| Formula | Case | Functional | Remark | Result |
|---|---|---|---|---|
| gas-phase reaction Li(OiPr) → LiH + Me2CO | - | r2SCAN-D4//ωB97M-V | not checked against measurements; the saddle lies below the separated products | enthalpy of activation, ΔH‡, at T = 298 K for one step 106.5 kJ mol⁻¹ |
| gas-phase reaction WF6 + Si(NH2)(OSiH3)3 → W(NHSi(OSiH3)3)F5 + HF | second reactant: a molecular model of an amino group on oxide; surface modeled: silicon oxynitride | ωB97M-V//ωB97X-D3(BJ) | not checked against measurements | enthalpic barrier at 298 K from infinitely separated reactants along the singlet reaction path 87.1 kJ mol⁻¹ |